Simulation summary

| Formula | Symmetry | System | Theory | Remark | Result |
|---|---|---|---|---|---|
| cubic BaF2 | Fm-3m | interstitial Li | HSE06 hybrid DFT | further charges may be stable | E(0/+) - E$_{VBM}$ 7.81 eV; E$_{CBM}$ - E(0/+) 0.95 eV |
| barium magnesium arsenide (BaMg$_{5}$As$_{4}$) | P$\bar{3}$m1, No. 164 | Ba-site vacancy | r2SCAN with HSE06 band edges | - | E(-/0) - E$_{VBM}$ 0.01 eV; E$_{CBM}$ - E(-/0) 1.37 eV; E(2-/-) - E$_{VBM}$ 0.04 eV; E$_{CBM}$ - E(2-/-) 1.34 eV |